Simulation summary

With r²SCAN molecular dynamics, we obtain for the recoil ejection of MgF3 from the surface of fluorinated MgO(111), with 13.1 bridging F per nm² (single trajectory, E_recoil = 19.11 eV, MgF₃ with its bridging ligands kicked collectively along the outward normal, 3 Mg–O + 6 F–Mg bonds to the surface, Mg depth 0.96 Å below the top atom, cell area 0.91 nm², 0 K) an outward normal displacement Δz of MgF₃ at 8.02 fs of 0.530 Å, an outward normal displacement Δz of MgF₃ at 16.02 fs of 1.00 Å, an outward normal displacement Δz of MgF₃ at 25.92 fs of 1.52 Å, an outward normal displacement Δz of MgF₃ at 36.05 fs of 2.00 Å, an outward normal displacement Δz of MgF₃ at 47.77 fs of 2.51 Å and an outward normal displacement Δz of MgF₃ at 61.13 fs of 3.04 Å.

Calculations on Al on Ge's site next to Y on Ge's site in alpha-quartz GeO2 (space group P3121) (in its lowest form at each charge) with DD-r²SCAN (remark: the pair may not be bound; not checked against measurements) yield a (2−/−) thermodynamic transition level above the valence band edge of 4.70 eV, a linear pressure coefficient of ε(-1/-2) − E_VBM of -36 meV/GPa and a d[EC − ε(-1/-2)]/dP of 84 meV/GPa.

With HSE06 + one-dimensional multiphonon theory, we obtain for an interstitial H atom in hexagonal BN (total spin moment of 0 μB in the +1 charge state and 1 μB in the 0 charge state) (remark: one charge is never the lowest (negative U); the carrier changes its orbital on the way; from an extrapolated curve; such values missed their lab check badly, and real capture can be far faster) an electron-capture cross section of the +1 charge state at 300 K, direct multiphonon process of 1.2e-14 cm², an electron-capture cross section of the +1 charge state at 150 K, direct multiphonon process of 2.4e-14 cm², an electron-capture cross section of the +1 charge state at 450 K, direct multiphonon process of 8e-15 cm², a direct multiphonon electron capture coefficient at 300 K for the defect in charge state +1 of 1.3e-07 cm³/s and an activation energy of the electron capture cross-section near 300 K, charge state +1 of -0.03 eV.

With r²SCAN+rVV10 on rev-vdW-DF2 geometries, we obtain for an ordered monolayer of the alcohol C10H5F17O (R-OH → RO* + H*, R = 1H,1H,2H,2H-perfluorodecyl, H* on a surface anion) on clean rutile TiO₂(110) slab (remark: not checked against measurements; sensitive to the slab's thickness; a small difference, which magnifies errors) a reaction energy ΔEr per molecule inserted into the monolayer (from 2.09 to 2.61 molecules/nm², negative if downhill) of -1.4 eV.

With r²SCAN + Landauer transport, we obtain for Mn substituting for Ti at the (101) twin boundary in C54 TiSi₂ (1.24 at./nm² of solute, a < b < c) (remark: this method missed its lab check on pure metals' clean boundaries; what a magnetic solute adds depends strongly on the functional; the functionals differ on the solute's moment; may not be converged) a spin-up RA product of 4.01 fΩ m² and a specific resistance for spin-down electrons of 2.34 fΩ m².

Calculations on the F-43m InP host with nitrogen incorporated at 3.12% of the phosphorus lattice positions (6.1×10²⁰ cm⁻³) (neutral impurity under periodic boundary conditions, site-symmetry group -43m, cell constrained to the undoped r2SCAN+rVV10 lattice) with r²SCAN (remark: not checked against measurements) yield an interatomic distance from N averaged over its first nearest neighbors (1NN) of 2.252 Å, a displacement of the N atom from its ideal lattice site of 0.00 Å and an average distance from the original host atom to its nearest neighbors before substitution of 2.549 Å.

With r²SCAN, we obtain for Ar interstitial migration in IrO₂ (space group P4₂/mnm, tetragonal) (Ar at the maximum of the energy profile for [001] diffusion, with 8 O and 4 Ir as neighbors) a vibrational quantum of Ar for the lower of two modes orthogonal to the reaction coordinate (rigid host) of 48 meV and a vibrational quantum of Ar for the higher of two modes orthogonal to the reaction coordinate (rigid host) of 48 meV.

Calculations on the reaction NH2* → NH* + H* on Al-terminated D023-ZrAl3(110) with harmonic transition-state theory on rev-vdW-DF2 (remark: this method missed its lab check on barriers) yield a log10(k1/s⁻¹), forward step, T = 200 °C of 0.5, a log10(k1/s⁻¹), forward step, T = 300 °C of 2.7, a log10(k1/s⁻¹), forward step, T = 400 °C of 4.3 and a log10 of the reverse rate constant in s⁻¹ at 300 °C, per site at unit coverages of 3.0.

Calculations on the aqueous oxidation of the Si-Sb bond of SiH2(OH)-SbH2 (a cluster model of antimony-doped silicon) by H2SO5 (extra explicit H2O: 3, etchant: 1 M and preassociated, oxidation: single-step) with ωB97M-V/SMD//B3LYP-D4 (remark: this method missed its lab check; the change with temperature is unreliable; a lower path may exist) yield an effective activation Gibbs energy at 80 °C (maximum rise above the lowest preceding minimum, reactants included) of 77.1 kJ mol⁻¹, a log10 of the reaction rate per bond in 1/s from the Eyring equation at 80 °C with the preassociated etchant complex at 1 M of 1.5, an effective activation Gibbs energy at 130 °C (maximum rise above the lowest preceding minimum, reactants included) of 85.8 kJ mol⁻¹ and a log10 of the reaction rate per bond in 1/s from the Eyring equation at 130 °C with the preassociated etchant complex at 1 M of 1.8.

With r²SCAN, we obtain for a complex of the Al vacancy and an interstitial N atom in ZrAl (space group Cmcm, orthorhombic) (in a hole beside the vacant site) (remark: not checked against measurements) a formation energy relative to that of off-center N on Al's site of -0.13 eV, a defect formation energy relative to the lowest-energy N site at the Zr-rich limit where a native defect becomes spontaneous of 0.93 eV, a defect formation energy relative to the lowest-energy N site at the Al-rich limit where a native defect becomes spontaneous of 2.26 eV and an E_f − E_f,min for N sites at mid-range chemical potentials of 1.59 eV.

Calculations on monolayer GaSe-type AlSe on a polar monolayer of CuInP2Se6 (√3×√3 on 1×1 cells, rotated by 30°, the polar layer strained to fit, the polar layer's dipole away from GaSe-type AlSe, which lies on its side without the Cu) with r²SCAN+rVV10 (remark: not checked against measurements) yield a valence band offset (GaSe-type AlSe's edge minus the polar layer's) of 0.034 eV, a valence band edge of GaSe-type AlSe relative to the vacuum below the polar layer of -5.653 eV, a conduction band offset (GaSe-type AlSe's edge minus the polar layer's) of 0.910 eV and a conduction band edge of GaSe-type AlSe relative to the vacuum below the polar layer of -3.444 eV.

Calculations on perovskite BaTiO3 with 1 Na for Ba and 1 Ta for Ti in 8 formula units (one quasi-random cell, stress-free, space group Cm, pseudocubic axes a ≤ b ≤ c) with GGA-PBEsol (remark: not checked against measurements; the cell is polar, so this may be a frozen ferroelectric's response; includes local shifts around the defects) yield an ionic dipole moment per unit volume from formal charges of 20.9 μC/cm².